Crystal	Space group	Functional	Reflectance (450 nm) [%]	Reflectance (550 nm) [%]	Reflectance (633 nm) [%]	Reflectance (650 nm) [%]
Sc₂Mg₂Zn₁₅	No. 166	r²SCAN	66	64	59	59
YGaAl	Pnma	r²SCAN	52	52	52	52
PtTe2	P63mc	r2SCAN+rVV10	58	52	53	52
MgPdAu	P63/mmc	r²SCAN	57	61	64	64
LaTi₂Ir₂	No. 139	r²SCAN	38	49	53	54
CaIrIn	No. 189	r²SCAN	60	62	59	59
AuIn2Te	R-3m	r2SCAN+rVV10	66	65	67	69
Ba₂Ni₉B₆	No. 167	r²SCAN	45	48	51	52